Simulation summary

We ran r2SCAN+rVV10 on a Hf atom (in HHfI2S; bonded to S and 2 I, and to 2 O of the surface) of the adsorbed product of the step O-HfI3* + H2S → O-HfI2(SH)* + HI (earlier: HfI4 binds at O-H and loses I as HI) on α-cristobalite SiO2(101) with 4.9 single silanols per nm² (coverage 0.61 per nm²) (remark: the product may have lower forms) and found that its length of the Hf–S bond is 2.47 Å, its minimum Hf–I bond length is 2.71 Å, its longest Hf-I bond distance is 2.75 Å, its shortest Hf–O_surf bond distance is 1.92 Å, its d_max(Hf–O_surf) is 2.35 Å and its height along the surface normal, measured from the adsorbate-free slab's topmost heavy atom is 1.3 Å.